DFT results

formula & space group & case & method & remark & result \\
\hline
alpha-aluminum(III) oxide & R3̄c & Si_Al–Zr_Al pair, charge 0, atom: O with 1 Si at 1.72 Å and 3 Al at 1.89 to 2.13 Å, 1.7 Å from the defect & PBEsol ΔSCF on r2SCAN geometries & such values missed their lab check & O 1s binding energy shift with respect to the pristine bulk 0.56 eV \\
bilayer of a-HfO₂ on top of a-InGaZn₄O₇ & - & O atom (bonded to 1 Zn at 1.97 Å and 2 Hf at 2.00 to 2.18 Å; 3.5 Å from the defect's centre; 1.2 Å into the amorphous HfO2 from the interface) at an O vacancy (charge 0; 2.0 Å into the amorphous InGaZn4O7 from the interface) in a stack & PBEsol ΔSCF on HSE06 geometries & atoms' shifts narrowly missed their lab check; one small model of the interface; includes a wider rearrangement of the stack; atoms move off their sites & core-level shift (CLS) of O 1s from its mean binding energy inside the pristine (defect-free) amorphous HfO₂ 0.08 eV; initial-state (IS) core-level shift ΔEIS of O 1s, with the mean binding energy inside the defect-free amorphous HfO₂ taken as zero 0.22 eV; final-state shift ΔEFS(O 1s) vs. the mean line inside a-HfO₂ without the defect -0.14 eV \\
(0001) GaN capped with HfO₂ & - & O atom (bonded to 1 N at 1.48 Å and 2 Hf at 2.35 to 2.40 Å; 1.5 Å from the defect's centre; 0.4 Å into the amorphous HfO2 from the interface at the N face (000-1) of GaN) at an N dangling bond (backed by three Ga) (charge +1; 0.9 Å into the GaN from the interface at the N face (000-1) of GaN) in a stack & PBEsol ΔSCF on HSE06 geometries & atoms' shifts narrowly missed their lab check; one small model of the interface; the defect has rebonded away from its first site & core-level shift (CLS) of O 1s from its mean binding energy inside the pristine (defect-free) amorphous HfO₂ 1.25 eV; initial-state (IS) core-level shift ΔEIS of O 1s, with the mean binding energy inside the defect-free amorphous HfO₂ taken as zero 1.39 eV; final-state shift ΔEFS(O 1s) vs. the mean line inside a-HfO₂ without the defect -0.14 eV \\
bilayer of a-HfO₂ on top of a-In₂O₃ & - & O atom (bonded to 1 H at 0.98 Å and 2 In at 2.15 to 2.18 Å; bonded to the added H; 5.6 Å into the amorphous In2O3 from the interface) at Al on In's site with added H (charge +3; 4.1 Å into the amorphous In2O3 from the interface) in a stack & r2SCAN ΔSCF on HSE06 geometries & atoms' shifts narrowly missed their lab check; one small model of the interface; includes a wider rearrangement of the stack & O 1s core-level shift relative to the same atom in the defect-free structure 2.61 eV \\
bare Cu(111) & - & O atom (bonded to C; O-C 1.16 Å; one of 3 alike) of intact adsorbed Ni(CO)4, coverage 1.14 per nm² & r2SCAN ΔSCF on r2SCAN+rVV10 geometries & not checked against measurements & O 1s binding energy shift relative to O bonded to C in gas-phase Ni(CO)₄ (work function of the adsorbate-free surface added) -3.58 eV; O 1s BE shift, initial-state part (adsorbate-free surface WF added, reference: O bonded to C in gas-phase Ni(CO)₄) -0.17 eV; O 1s BE shift due to final-state effects, referenced to O bound to C in Ni(CO)₄ vapor (WF of the adsorbate-free surface added to the BE) -3.41 eV \\
AlN(10-10), with one F on each top Al and one H on each top N & - & O atom (bonded to Mo; one of 2 alike) of intact adsorbed MoO2Cl2, θ = 1.08 nm⁻² & r2SCAN ΔSCF on r2SCAN+rVV10 geometries & not checked against measurements & chemical shift ΔEb of the oxygen 1s binding energy relative to oxygen bonded to molybdenum in MoO₂Cl₂ vapour -1.30 eV; ΔBE_initial(O 1s) vs. O bonded to Mo in MoO₂Cl₂(g) -0.25 eV; electronic relaxation part of the oxygen 1s XPS shift, referenced to O attached to Mo in MoO₂Cl₂ vapour -1.05 eV \\
amorphous ternary oxide containing gallium and zinc in a mole ratio of 5 to 1 & - & O atom (neighbours Ga at 1.87 Å (which has 4 O), Ga at 1.89 Å (4 O), Ga at 1.91 Å (4 O)), quenched structure 6, no defects & LAK ΔSCF on r2SCAN geometries & not checked against measurements; a learned potential made the glass & O 1s chemical shift in binding energy, referenced to the average of all O sites in the defect-free film 0.87 eV \\
(101) face of alpha-cristobalite SiO₂ carrying 4.9 hydroxyls per square nanometre as single silanols & - & O atom (in C4H12NO3Si; bonded to O and Si) of the adsorbed product of the step O-SiMe2(NMe2)* + O3 → O-SiMe(NMe2)(OOOMe)* (earlier: SiMe2(NMe2)2 binds at O-H and loses NMe2 as HNMe2), θ = 0.61 nm⁻² & r2SCAN ΔSCF on r2SCAN+rVV10 geometries & not checked against measurements; the product may have lower forms; less sure, as electrons probably drifted into a level that the hole pulls down & chemical shift ΔEb of the oxygen 1s binding energy relative to oxygen bonded to oxygen in O₃ vapour -3.95 eV; O 1s binding-energy shift due to final-state effects (relative to O bonded to O in O₃ gas) -1.98 eV \\
bare hexagonal La2O3(0001) & - & O atom (bonded to C; O-C 1.14 Å) of intact adsorbed Mo(CO)6, coverage 0.83 per nm² & HSE06 ΔSCF on r2SCAN+rVV10 geometries & not checked against measurements; a bond of the surface opens; a little less sure, as it converged slowly & core-level O 1s binding-energy shift relative to O bonded to C in gaseous hexacarbonylmolybdenum -1.60 eV \\
amorphous Ga-Zn oxide (Ga:Zn = 1:5) & - & O atom (neighbours Zn at 1.93 Å (which has 4 O), Zn at 1.94 Å (4 O), Zn at 1.95 Å (4 O), Zn at 1.97 Å (4 O)), defect-free, quenched sample 7 & LAK ΔSCF on r2SCAN geometries & not checked against measurements; a learned potential made the glass & O 1s chemical shift in binding energy, referenced to the average of all O sites in the defect-free film -0.02 eV \\
SiO₂/Al₀.₂₅Ga₀.₇₅N (polar faces) & - & O atom (bonded to 1 Si at 1.58 Å and 1 Ga at 1.80 Å with an angle of 124°; 3.1 Å from the defect's centre; 1.4 Å into the amorphous SiO2 from the interface at the N face (000-1) of Al0.25Ga0.75N) at an N dangling bond (backed by two Ga and one Al) with O in place of the N (charge 0; 1.1 Å into the Al0.25Ga0.75N from the interface at the N face (000-1) of Al0.25Ga0.75N) in a stack & PBEsol ΔSCF on HSE06 geometries & atoms' shifts narrowly missed their lab check; one small model of the interface & O 1s core-level shift relative to the same atom in the defect-free structure -0.11 eV; O 1s binding-energy shift excluding final-state screening, vs. the same atom with no defect -0.15 eV; final-state term of ΔEB(O 1s) relative to the same atom in the defect-free model 0.04 eV \\
ordered Hf₀.₅Zr₀.₅O₂ & Pc & Ga_Hf–La_Hf pair, polar orthorhombic phase, Hf and Zr in alternate (001) planes, charge -2, atom: O with 2 Zr at 2.02 to 2.21 Å and 1 Hf at 2.06 Å, 2.9 Å from the defect & r2SCAN ΔSCF & such values missed their lab check & ΔEB(O 1s) relative to the same site in the perfect lattice -1.09 eV; O 1s binding energy minus its site-averaged value in the defect-free lattice -0.86 eV; initial-state contribution to the O 1s core-level shift relative to the same site in the perfect crystal -1.02 eV; final-state relaxation contribution to the O 1s BE shift from the perfect-lattice value at the same site -0.07 eV \\
bilayer of a-Al₂O₃ on top of a-InGaZn₄O₇ & - & added O atom (bonded to 2 Al at 1.78 to 1.84 Å and 1 In at 2.12 Å; 0.3 Å into the amorphous Al2O3 from the interface) at interstitial O (charge -2; 0.3 Å into the amorphous Al2O3 from the interface) in a stack & r2SCAN ΔSCF on HSE06 geometries & atoms' shifts narrowly missed their lab check; one small model of the interface; includes a wider rearrangement of the stack; atoms move off their sites & core-level shift (CLS) of O 1s from its mean binding energy inside the pristine (defect-free) amorphous Al₂O₃ -0.36 eV \\
amorphous In-Ga oxide (In:Ga = 2:1) & - & O atom (neighbours Ga at 1.97 Å (which has 6 O), In at 2.06 Å (5 O), In at 2.22 Å (6 O), Ga at 2.30 Å (5 O); 2.05 Å from the defect) at an O vacancy (charge +2; the missing O was bonded to 2 In and 1 Ga; nearest metals In at 2.2 Å, In at 2.2 Å, Ga at 2.9 Å, In at 3.1 Å and Ga at 3.2 Å) & HSE06 ΔSCF on r2SCAN geometries & not checked against measurements; a learned potential made the glass; without the cell's charged background, about 0.2 eV higher per unit of positive charge & O 1s chemical shift in binding energy, referenced to the average of all O sites in the defect-free film -0.03 eV \\
Al₂O₃/4H-SiC(0001) stack & - & O atom (bonded to 4 Al at 1.84 to 2.20 Å; 4.3 Å from the defect's centre; 3.1 Å into the amorphous Al2O3 from the interface at the Si face (0001) of 4H-SiC) at an O vacancy (charge +2; 5.3 Å into the amorphous Al2O3 from the interface at the C face (000-1) of 4H-SiC) in a stack & r2SCAN ΔSCF on HSE06 geometries & atoms' shifts narrowly missed their lab check; one small model of the interface; includes a wider rearrangement of the stack; not converged with the cell's size & core-level shift (CLS) of O 1s from its mean binding energy inside the pristine (defect-free) amorphous Al₂O₃ 0.28 eV \\
fluorinated monoclinic HfO₂(001) surface with 7.6 bridging F atoms per nm² & - & O atom (bonded to Ru; one of 3 alike) of intact adsorbed RuO4, θ = 0.95 nm⁻² & HSE06 ΔSCF on r2SCAN+rVV10 geometries & not checked against measurements; one of several forms of this termination; the surface is metastable, as it has a lower form; less sure, as electrons probably drifted into a level that the hole pulls down & chemical shift ΔEb of the oxygen 1s binding energy relative to oxygen bonded to ruthenium in RuO₄ vapour -0.92 eV \\